## Bi2O2(TeO3) (Cmc21)
r²SCAN+rVV10 results
formation enthalpy: -1.30 eV/atom

## LuWSe₂Br₃ (P3), gap: HSE06, wavelength: 589, thickness: 500
r²SCAN with spin-orbit coupling, by independent particles and with the shift to HSE06's gap results
remark: rough
α_SOC(589 nm): 4.18 per μm